Within HSE06, Co3 Si1 Ta2 (space group P6₃/mmc, hexagonal) is found to have a DOS within ~0.4 eV of E_F of 0.602 states/eV per atom. A neutral Rh-on-Mg antisite defect in Au1 Mg2 Rh1 (space group Fm3̄m, cubic) (32-atom supercell) was studied in HSE06, where its DOS within ~0.4 eV of E_F equals 0.367 states/eV per atom. D03 Mg₃Y was studied in PBEsol, where its DOS within ~0.4 eV of E_F equals 0.470 states/eV per atom. RhCo2Pt (space group P4/mmm) was studied in r2SCAN+rVV10, where its DOS within ~0.4 eV of E_F equals 0.849 states/eV per atom, its near-E_F spin polarization equals -55.52 % and its largest local spin magnetic moment μ_spin equals 2.202 Bohr magnetons. Ni3 Pt2 (space group Pm, monoclinic) was studied in HISS, where its DOS within ~0.4 eV of E_F equals 0.251 states/eV per atom, its near-E_F spin polarization equals -15.45 % and its largest local spin magnetic moment μ_spin equals 1.335 Bohr magnetons. A Rb-on-Ba substitution in Au2 Ba1 Ca2 (space group Cmc2₁, orthorhombic) (sublattice concentration 1/6) was studied in r2SCAN, where its DOS within ~0.4 eV of E_F equals 0.647 states/eV per atom. A neutral H interstitial in CaNi8 (space group I4/mmm) (27-atom cell) was studied in vdW-DF2, where its DOS within ~0.4 eV of E_F equals 1.542 states/eV per atom, its near-E_F spin polarization equals -42.12 %, its total magnetic moment per cell equals 9.203 Bohr magnetons and its largest local spin magnetic moment μ_spin equals 0.472 Bohr magnetons. Within MS-PBEl, Ge1 La3 Rh1 Sn1 Zn3 (space group P6̄, hexagonal) is found to have a DOS within ~0.4 eV of E_F of 0.424 states/eV per atom. A neutral Cu-on-Pd antisite defect in Cu6 Pd1 Pt1 (space group P4/mmm, tetragonal) (32-atom supercell) was studied in PBEsol, where its DOS within ~0.4 eV of E_F equals 0.391 states/eV per atom. Within PBEsol, Pt2PdAu9 (space group P4/mmm) is found to have a DOS within ~0.4 eV of E_F of 0.446 states/eV per atom. Within LDA, Rh25 Zr2 (space group R3̄m, rhombohedral) (distant pair) is found to have a DOS within ~0.4 eV of E_F of 1.313 states/eV per atom. Within PBEsol, W substituting for Nb (site 3 of 3) in Ti2Nb4N3 (space group Cm) (1 in 12) is found to have a DOS within ~0.4 eV of E_F of 0.403 states/eV per atom. Within PBEsol, a neutral Ta vacancy in C1 N1 Ta2 (space group P6̄m2, hexagonal) (36-atom supercell) is found to have a DOS within ~0.4 eV of E_F of 0.490 states/eV per atom. A neutral Rh-on-P antisite defect (next to 3 Hf and 6 Rh) in Hf1 P1 Rh1 (space group P31m, trigonal) (27-atom supercell) was studied in PBEsol, where its DOS within ~0.4 eV of E_F equals 0.563 states/eV per atom. Within OFR2, La1 Mg1 Sb2 (space group P4/nmm, tetragonal) is found to have a DOS within ~0.4 eV of E_F of 0.455 states/eV per atom. Ni substituting for Ti in Ti4Co7Ge6 (space group Im-3m) (25% Ni) was studied in PBEsol, where its DOS within ~0.4 eV of E_F equals 0.621 states/eV per atom.